H-terminated Si0.5Ge0.5(100)(2×1) (one H per dimer atom) vs. amorphous SiO2 with 4.1 OH/nm², initial uptake of tricarbonyl(trimethylenemethane)ruthenium with no inhibitor, 10 Pa precursor partial pressure / transition-state theory on optB88-vdW//r²SCAN+rVV10 (no better than guessing on published processes) (remark: r2SCAN+rVV10 missed its lab check on sticking probabilities; first steps on ideal surfaces, not a film's selectivity; one patch of a glass that a learned potential made; the limits are for a further step that takes 1 s or no time; the reference surface relaxed to a lower form; the slab has a lower form; this approach missed its lab check on selectivity; uptake on H-terminated SiGe is rough) / common logarithm of the uptake rate on H-terminated SiGe normalized to that on SiO2 (lower limit, 250 °C) -7.6 / common logarithm of the uptake rate on H-terminated SiGe normalized to that on SiO2 (lower limit, 350 °C) -6.1 / upper bound on the difference in log10 uptake rate at 250 °C (H-terminated SiGe minus SiO2) -5.4 / upper bound on the difference in log10 uptake rate at 350 °C (H-terminated SiGe minus SiO2) -2.1